{"compound": "P on Si's site near the interface of SiO2 on Si0.75Ge0.25(001) strained to Si", "system": "1.1 Å deep in the a-SiO2 layer measured from interface 1, bonded to 4 O", "method": "HSE06", "remark": "one site in one model; shallow levels aren't counted", "equilibrium defect charge state across the full band gap of Si0.75Ge0.25 [e]": 1}